With LDA on PBEsol geometries, we obtain for a random distribution of Zn on the Al sublattice of aluminum (space group Fm-3m) (5.8 defects per 100 lattice sites) a N(E_F) of 0.40 states/(eV atom). With r2SCAN+rVV10 on r2SCAN geometries, we obtain for one impact of a neutral 50 eV Ar atom on Cu(111) without adsorbates (θ_i = 30° from the normal, impact parameters b_1 = 0.44 Å and b_2 = 1.77 Å (both top-layer Cu), T_s = 0 K) (remark: not checked against measurements; one trajectory, not a mean) a permanent energy change of the relaxed substrate and any sputtered or scattered species at rest, referenced to the unbombarded substrate and free projectile of 1.91 eV. Calculations on the band of the Ga-O stretch of OH bonded to Ga (one mode per cell) at the reacting site before the step O-Si(SiCl3)Cl2* + H2O → O-Si(SiCl3)Cl(OH)* + HCl (earlier: Si2Cl6 binds at O-H and loses Cl as HCl; SiCl3 = trichlorosilyl) on amorphous InGaZnO4 with 6.9 OH per nm² (1.2 nm² cell) with rev-vdW-DF2 (remark: not checked against measurements; one small patch, and a learned potential made the glass) yield an infrared intensity I_⊥ (per cell, field perpendicular to the surface plane) of 14 km/mol. With r²SCAN, we obtain for substitutional S on the Ni site at the coincidence-site interface of Si-terminated NiSi₂(111) and Si-terminated 3C-SiC(111) (area per solute 1.13 nm², supercell with 9:13 surface cells, rotation angle 13.9°, in-plane strains in SiC of 2.9% and 2.9%) (remark: not checked against measurements; an idealized interface, with no sites tried inside the SiC; the conductor would break within itself first) a free-surface segregation energy from a substitutional site in bulk NiSi₂ (negative if bound), solute on the NiSi₂ fracture surface of -3.66 eV. With PBEsol on HSE06 geometries, we obtain for a fluorine dopant on an oxygen site next to a gallium dopant on a tin site in cassiterite (stannic oxide) (q = +1, S = 1/2, approximate Cs symmetry) a net unpaired spin on all fluorine atoms combined of 0.00 electrons, a net unpaired spin on all gallium atoms combined of -0.01 electrons, a net unpaired spin on all oxygen atoms combined of 1.03 electrons and a net unpaired spin on all tin atoms combined of -0.03 electrons. Calculations on gaseous Rh(CH2CHCHCH2)I with ωB97X-D3(BJ) yield a μ of 5.59 D. With r2SCAN+rVV10, we obtain for the reaction Si-OH + CH3OH → Si-OCH3 + H2O of one molecule with one Si-OH bond in amorphous SiO₂ (OH/Si = 1/6, modeled as Si₃₆O₇₅H₆) (mean from a sample of 3 typical bonds) (remark: this method missed its lab check on reaction energies; the glass is a bond-switching model) a final-state energy relative to the free reactant molecule and pristine glass (by-product in the gas phase, negative if exoergic) of 0.10 eV. Calculations on an O atom (neighbours Ga at 1.81 Å (which has 4 O), In at 2.13 Å (5 O), In at 2.15 Å (7 O); 2.25 Å from the defect) at an O vacancy (charge +2; the missing O was bonded to 2 In and 2 Ga; nearest metals Ga at 2.2 Å, In at 2.6 Å, In at 2.7 Å, Ga at 2.7 Å and Ga at 3.4 Å) in amorphous indium-gallium oxide (2:1 In:Ga) with LAK with a full core hole on r2SCAN geometries (remark: such values missed their lab check; a learned potential made the glass) yield an oxygen K-edge absorption threshold shift ΔE relative to the same atom in the absence of the defect of -0.06 eV and an O K-edge XAS spectral centroid relative to that of the same atom in the absence of the defect of -0.49 eV. Calculations on diffusion of the W vacancy along the (103)[010] symmetric tilt grain boundary in C11b WSi2 with PBEsol (remark: not checked against measurements) yield an energy of the defect at the boundary minus that of the same defect in bulk WSi₂ of -0.82 eV. Calculations on the reaction Zn-O + NH3 → Zn-NH2 + H-O of one molecule with one Zn-O bond in vitreous ZnSnO₃ (for one 1.92 Å Zn–O bond chosen for a low-energy transition state, attacked Zn bonded to 4 O, leaving O bonded to 2 Zn and 1 Sn at 123° and 125° to that bond) with r2SCAN on r2SCAN+rVV10 geometries (remark: the same calculation in r2SCAN+rVV10 missed its lab check on reaction energies; a learned potential made the glass; other bonds change too; the search is unsure in glasses with a metal; the attacked bond doesn't fully break) yield a reaction energy relative to the gas-phase molecule and the pristine glass (negative = exothermic) of 1.10 eV. Calculations on the gas-phase protolysis Pt(CH3)2(cod) + CH3CH2OH → Pt(CH3CH2O)(CH3)(cod) + CH4 (cod: 1,5-cyclooctadiene) with ωB97M-V//ωB97X-D3(BJ) (remark: this method missed its lab check on transition metals' reaction enthalpies) yield an enthalpy of reaction at 298 K of -27.5 kJ/mol, a free enthalpy of reaction Δ_rG at 100 °C and 1 bar of -13.1 kJ/mol, a free enthalpy of reaction Δ_rG at 200 °C and 1 bar of -8.6 kJ/mol, a free enthalpy of reaction Δ_rG at 300 °C and 1 bar of -3.9 kJ/mol and a free enthalpy of reaction Δ_rG at 400 °C and 1 bar of 0.9 kJ/mol. With optB88-vdW//rev-vdW-DF2, we obtain for Al(N(CH3)2)2(acac) adsorbed on Al/Cu-terminated θ-CuAl2(101) (acac: acetylacetonate) (remark: the same calculation in rev-vdW-DF2 missed its lab check on binding energies) a free energy of adsorption with harmonic vibrational contributions at 200 °C and 10 Pa of -0.62 eV, a free energy of adsorption with harmonic vibrational contributions at 300 °C and 10 Pa of -0.29 eV and a free energy of adsorption with harmonic vibrational contributions at 400 °C and 10 Pa of 0.03 eV.